Simulation summary

[PBE] Sn2Li5 (space group R-3m), neutral missing Sn atom (VSn), 28-site supercell, μ_Sn at the Sn-rich limit (remark: doubtful): energy of formation = 1.7 eV
[PBEsol] Ge9Si5 (space group Cm), In substituting for Si (site 2 of 5), 1 in 15 (remark: doubtful): energy of substitution = 0.6 eV
[LDA] Si2CGe (space group Pmc2_1): near-Fermi-level density of states (DOS, window half-width ≈ 0.4 eV) = 0.099 states/eV per atom
[PBEsol] rock-salt ZrC (space group Fm-3m): near-Fermi-level density of states (DOS, window half-width ≈ 0.4 eV) = 0.157 states/eV per atom
[PBE0@PBE] SnPb3I8 (space group P2/m), two-dimensional (2D) nanosheet, 1 monolayer (remark: doubtful: the step to a band edge, which was taken from another method's bands, may not hold here): electron affinity = 3.2 eV
[r2SCAN+rVV10] MoSTe (space group P3m1): near-Fermi-level density of states (DOS, window half-width ≈ 0.4 eV) = 0.110 states/eV per atom
[LDA] Ga5NP3As (space group Imm2), (100)-oriented surface, slab thickness = 3.8 Å: ionization energy = 5.2 eV
[LDA] Cd5STe4 (space group R3m): cell parameter a = 4.452 angstrom, c lattice constant = 54.52 angstrom, ρ = 5.879 g cm⁻³, average nearest-neighbor distance = 2.694 angstrom, minimum distance between any two atoms = 2.499 angstrom